DFT results

reaction Rh(MeCp)(chd)(g) + 33/4 CH3OH(g) → Rh(s) + 33/4 CO(g) + 12 CH4(g), chd: 1,3-cyclohexadiene | RPBE//rev-vdW-DF2 (remark: this method missed its lab check, putting depositions too far uphill) | ΔE_elec of reaction: -2.79 eV | ΔG_rxn (200 °C, each gas at 1 bar): -11.35 eV | ΔG_rxn (300 °C, each gas at 1 bar): -12.88 eV | ΔG_rxn (400 °C, each gas at 1 bar): -14.39 eV
reaction 11/3 Ni2Al3(s) + Ni(tmeda)Cl2(g) → 2/3 AlCl3(s) + 25/3 NiAl(s) + 2 AlN(s) + 2 C(s) + 4 CH4(g), tmeda: tetramethylethylenediamine | rev-vdW-DF2 (remark: this method missed its lab check, putting depositions too far uphill) | ΔE_elec of reaction: -10.01 eV | ΔG_rxn (200 °C, each gas at 1 bar): -12.40 eV | ΔG_rxn (300 °C, each gas at 1 bar): -12.81 eV | ΔG_rxn (400 °C, each gas at 1 bar): -13.21 eV
overall reaction W(CO)6(g) + 3 H2O2(g) → W(s) + 6 CO2(g) + 3 H2(g) | optB88-vdW//rev-vdW-DF2 (remark: this method missed its lab check, putting depositions too far uphill) | ΔE_elec of reaction: -9.78 eV | ΔG_rxn (200 °C, each gas at 1 bar): -12.86 eV | ΔG_rxn (300 °C, each gas at 1 bar): -13.38 eV | ΔG_rxn (400 °C, each gas at 1 bar): -13.91 eV
the reaction Ru(hfac)2(CO)2(g) + 6 HCOOH(g) → Ru(s) + 18 CO(g) + H2(g) + 12 HF(g), hfac: hexafluoroacetylacetonate | rev-vdW-DF2 (remark: this method missed its lab check, putting depositions too far uphill) | ΔE_elec of reaction: 14.64 eV | ΔG_rxn (200 °C, each gas at 1 bar): -4.92 eV | ΔG_rxn (300 °C, each gas at 1 bar): -8.58 eV | ΔG_rxn (400 °C, each gas at 1 bar): -12.24 eV
reaction 2 MoOCl4(g) + 2 SiH4(g) → MoSi2(s) + MoO2Cl2(g) + 3 Cl2(g) + 4 H2(g) | optB88-vdW//rev-vdW-DF2 (remark: this method missed its lab check, putting depositions too far uphill) | ΔE_elec of reaction: 5.11 eV | ΔG_rxn (200 °C, each gas at 1 bar): 2.76 eV | ΔG_rxn (300 °C, each gas at 1 bar): 2.31 eV | ΔG_rxn (400 °C, each gas at 1 bar): 1.85 eV
reaction Ni(EtCp)2(g) + 39/5 H2(g) → Ni(s) + 28/5 C2H4(g) + 14/5 CH4(g) | r2SCAN+rVV10//rev-vdW-DF2 (remark: this method missed its lab check, putting depositions too far uphill) | ΔE_elec of reaction: -1.97 eV | ΔG_rxn (200 °C, each gas at 1 bar): -1.73 eV | ΔG_rxn (300 °C, each gas at 1 bar): -1.87 eV | ΔG_rxn (400 °C, each gas at 1 bar): -1.99 eV
reaction Pt(CH3)2(CO)2(g) + 3 O3(g) → Pt(s) + 5/2 CO2(g) + 3 O2(g) + 3/2 CH4(g) | optB88-vdW//rev-vdW-DF2 (remark: this method missed its lab check, putting depositions too far uphill) | ΔE_elec of reaction: -12.63 eV | ΔG_rxn (200 °C, each gas at 1 bar): -14.20 eV | ΔG_rxn (300 °C, each gas at 1 bar): -14.53 eV | ΔG_rxn (400 °C, each gas at 1 bar): -14.85 eV
reaction Ni(EtCp)2(g) → Ni(s) + 19/2 C(s) + 9/2 CH4(g) | RPBE//rev-vdW-DF2 (remark: this method missed its lab check, putting depositions too far uphill) | ΔE_elec of reaction: -4.84 eV | ΔG_rxn (200 °C, each gas at 1 bar): -6.89 eV | ΔG_rxn (300 °C, each gas at 1 bar): -7.26 eV | ΔG_rxn (400 °C, each gas at 1 bar): -7.62 eV
overall deposition reaction Ni(CH2CHCH2)2(g) + 2 SiH3CH3(g) → NiSi2(s) + 3 C2H4(g) + C2H2(g) + 4 H2(g) | RPBE//rev-vdW-DF2 (remark: this method missed its lab check, putting depositions too far uphill) | ΔE_elec of reaction: 2.45 eV | ΔG_rxn (200 °C, each gas at 1 bar): -0.98 eV | ΔG_rxn (300 °C, each gas at 1 bar): -1.60 eV | ΔG_rxn (400 °C, each gas at 1 bar): -2.23 eV
reaction 2 Ni(iPr-dad)2(g) + 3 AlH3(N(CH3)3)(g) → Ni2Al3(s) + 3 N(CH3)3(g) + 32/3 CH3CCH(g) + 19/6 H2(g) + 8 NH3(g), iPr-dad: 1,4-diisopropyl-1,4-diazabutadiene | RPBE//rev-vdW-DF2 (remark: this method missed its lab check, putting depositions too far uphill) | ΔE_elec of reaction: 10.39 eV | ΔG_rxn (200 °C, each gas at 1 bar): -6.43 eV | ΔG_rxn (300 °C, each gas at 1 bar): -9.66 eV | ΔG_rxn (400 °C, each gas at 1 bar): -12.87 eV
reaction MoCp2Cl2(g) + 10/9 O3(g) → Mo(s) + 4/3 CpH(g) + 10/3 CO(g) + 2 HCl(g) | rev-vdW-DF2 (remark: this method missed its lab check, putting depositions too far uphill) | ΔE_elec of reaction: -3.17 eV | ΔG_rxn (200 °C, each gas at 1 bar): -7.07 eV | ΔG_rxn (300 °C, each gas at 1 bar): -7.79 eV | ΔG_rxn (400 °C, each gas at 1 bar): -8.51 eV